{"formula": "In1 Li5 Sn1", "sg": "R3m", "xc": "r2SCAN+rVV10, with independent particles", "extinction coefficient κ of the film at a wavelength of 193 nm": 1.76, "refractive index n of the film at 193 nm": 0.52, "thickness for OD 3 at 193 nm [nm]": 67}
{"formula": "chalcopyrite-type CuPN2", "xc": "r2SCAN+rVV10 with the gap of HSE06, with independent particles", "extinction coefficient κ of the film at a wavelength of 193 nm": 0.94, "refractive index n of the film at 193 nm": 2.62}
{"formula": "Ti2MoZn", "sg": "P4/mmm", "xc": "r2SCAN+rVV10, with independent particles", "extinction coefficient κ of the film at a wavelength of 193 nm": 2.46, "refractive index n of the film at 193 nm": 1.25, "thickness for OD 3 at 193 nm [nm]": 45}
{"formula": "Sc2ZnSi2", "sg": "C2/m", "xc": "r2SCAN, with independent particles", "extinction coefficient κ of the film at a wavelength of 193 nm": 2.48, "refractive index n of the film at 193 nm": 1.45}
{"formula": "Hf1 La3 O1", "sg": "Pm-3m", "xc": "r2SCAN, with independent particles", "extinction coefficient κ of the film at a wavelength of 193 nm": 1.27, "refractive index n of the film at 193 nm": 1.07}
{"formula": "YSc4Se6", "sg": "Cmcm", "xc": "r2SCAN, with independent particles", "extinction coefficient κ of the film at a wavelength of 193 nm": 1.92, "refractive index n of the film at 193 nm": 1.94, "thickness for OD 3 at 193 nm [nm]": 55}
{"formula": "ordered Mg0.5Cd0.5Zr", "sg": "P4mm", "xc": "r2SCAN, with independent particles", "extinction coefficient κ of the film at a wavelength of 193 nm": 1.83, "refractive index n of the film at 193 nm": 0.87, "thickness for OD 3 at 193 nm [nm]": 63}
{"formula": "inverse Heusler Fe2CoSi", "xc": "r2SCAN, with independent particles", "extinction coefficient κ of the film at a wavelength of 193 nm": 1.77, "refractive index n of the film at 193 nm": 2.22}
{"formula": "chalcopyrite ZnSnP2", "xc": "r2SCAN+rVV10 with the gap of HSE06, with independent particles", "extinction coefficient κ of the film at a wavelength of 193 nm": 2.80, "refractive index n of the film at 193 nm": 1.71}
{"formula": "Ag3 Ga1 Mg1", "sg": "P21/c", "xc": "r2SCAN, with independent particles", "extinction coefficient κ of the film at a wavelength of 193 nm": 1.38, "refractive index n of the film at 193 nm": 0.83}
{"formula": "RbCu2TaTe4", "sg": "Ama2", "xc": "r2SCAN+rVV10 with the gap of HSE06, with independent particles", "extinction coefficient κ of the film at a wavelength of 193 nm": 1.30, "refractive index n of the film at 193 nm": 2.05}
{"formula": "MgPd7Au4", "sg": "P-1", "xc": "r2SCAN, with independent particles", "extinction coefficient κ of the film at a wavelength of 193 nm": 1.39, "refractive index n of the film at 193 nm": 1.31}
{"formula": "Bi2 La4 O1", "sg": "I4/mmm", "xc": "r2SCAN+rVV10, with independent particles", "extinction coefficient κ of the film at a wavelength of 193 nm": 1.78, "refractive index n of the film at 193 nm": 1.09}
{"formula": "Li2B2S5", "sg": "C2/c", "xc": "r2SCAN+rVV10 with the gap of HSE06, with independent particles", "extinction coefficient κ of the film at a wavelength of 193 nm": 0.97, "refractive index n of the film at 193 nm": 3.06}
{"formula": "Br1 Tb1 Te1", "sg": "Pmmn", "xc": "r2SCAN with the gap of HSE06, with independent particles", "extinction coefficient κ of the film at a wavelength of 193 nm": 1.36, "refractive index n of the film at 193 nm": 2.17}
{"formula": "Ag1 Ca2 O3", "sg": "C2/m", "xc": "r2SCAN with the gap of HSE06, with independent particles", "extinction coefficient κ of the film at a wavelength of 193 nm": 0.38, "refractive index n of the film at 193 nm": 1.93}